First-principles data

Within PBE, Ca$_{2}$P(11$\bar{2}$0) in #166 (thickness t = 14.6 Å) is found to have a surface energy per unit area of 0.6 J m-2.

Magnesium-site gold (Au$_{Mg}$) (site 1 of 2) in Mg$_{2}$AlNbO$_{6}$ in #146 (12.5% Au substitution) was studied in PBE, where its net spin magnetic moment per cell equals 1 μB and its largest atomic spin magnetic moment equals 0.474 μB.

Within PBE, a neutral As-on-Sb antisite in InAlAsSb in R3m (28-atom cell, from the pure elements) is found to have a defect formation energy of -0.4 eV.

Within PBEsol, ThPt$_{2}$Si$_{2}$ in #71 (with -1.2% equibiaxial strain applied parallel to (100)) is found to have a density of states within about 0.4 eV of the Fermi energy of 0.513 states/eV per atom.

Ni$_{2}$TiSnO$_{6}$ in #146 was studied in PBEsol, where its calculated band gap equals 1.0 eV.

Within r2SCAN, a (11$\bar{2}$0)-oriented film of zirconium (approximately 8 Å thick, with Hf on the outermost Zr sites) is found to have a density of states within about 0.2 eV of the Fermi energy of 0.973 states/eV per atom.

Within PBE, Zr$_{2}$GeSiO$_{8}$ in #82 is found to have a cell length a of 4.844 Å, a cell parameter along the c axis of 10.66 Å, a density of 5.459 g/cm3, a mean nearest-neighbour distance of 1.801 Å and an average distance between Zr and its 8 nearest neighbours of 2.226 Å.

Sc$_{3}$In$_{2}$N$_{5}$ in #12 was studied in PBE, where its calculated largest E$_{g}$ near the Fermi energy equals 1.227 eV and its calculated HOMO-LUMO energy gap ΔE$_{HL}$ equals 1.227 eV.

Neutral interstitial fluorine (F$_{i}$) in layered lithium cobalt oxide in #166 (28-atom supercell) was studied in r2SCAN (remark: doubtful), where its net spin magnetic moment per cell equals 1 μB and its largest atomic spin magnetic moment equals 0.397 μB.

B3 beryllium selenide was studied in GW (G0W0 from PBE), where its calculated band gap equals 3.6 eV. Measurements on it find a band gap of 4.3 eV (adamantine, 300 K).

Within PBEsol, a neutral O vacancy (next to 2 Ge and 1 Si) in GeSiO4 in P-421m (24-atom cell, from the pure elements) is found to have a defect formation energy of 4.8 eV.

V substituting for Ta in TiTaAl6 in Cmmm (1 in 4) was studied in r2SCAN, where its cell length a equals 5.392 Å, its b-axis lattice constant equals 8.518 Å, its cell parameter along the c axis equals 5.392 Å, its average distance from the dopant site to its 12 nearest neighbors equals 2.777 Å and its relative change in volume per atom equals -0.991 %.

Within PBE, a sheet of AsN is found to have a cell length a of 2.961 Å, a b-axis lattice constant of 4.190 Å, a mean nearest-neighbour distance of 1.901 Å, a distance between the outermost atomic planes of 2.126 Å and an average distance between As and its 3 nearest neighbours of 1.919 Å.

A neutral tellurium antisite on the copper site (Te$_{Cu}$) in chalcopyrite copper gallium telluride (32 atoms per supercell, pure elements as reference) was studied in PET-OMat-S+D3(BJ) (machine-learned potential), where its defect formation energy equals 2.0 eV.

Within WC, Cd2PbHg3S3Se3 in P31m (remark: doubtful) is found to have a hole effective mass m$_{h}$* harmonically averaged over directions of 0.228 m₀.

GeIn2Te4 in R-3m was studied in r2SCAN+rVV10, where its cell length a equals 4.245 Å, its cell parameter along the c axis equals 40.58 Å, its density equals 6.392 g/cm3, its mean nearest-neighbour distance equals 2.906 Å and its average layer-to-layer distance equals 13.53 Å.